First-principles data

HfZrNiAs (P21/m) | DFT-r2SCAN | 46 component of the elastic stiffness tensor in Voigt notation: 8.3 GPa
C17H12BrNO (P-1) | r²SCAN+rVV10 | 44 component of the elastic stiffness tensor in Voigt notation: 3.4 GPa | 55 component of the elastic stiffness tensor in Voigt notation: 8.0 GPa | 66 component of the elastic stiffness tensor in Voigt notation: 9.0 GPa | 14 component of the elastic stiffness tensor in Voigt notation: 0.6 GPa | 15 component of the elastic stiffness tensor in Voigt notation: 1.0 GPa | 16 component of the elastic stiffness tensor in Voigt notation: 0.1 GPa
Si(NH3)2F4 (P21/c) | r²SCAN+rVV10 | 46 component of the elastic stiffness tensor in Voigt notation: -6.0 GPa
C5H5ON3 (P-1) | r²SCAN+rVV10 | 45 component of the elastic stiffness tensor in Voigt notation: 1.9 GPa | 46 component of the elastic stiffness tensor in Voigt notation: -3.7 GPa | 56 component of the elastic stiffness tensor in Voigt notation: -3.0 GPa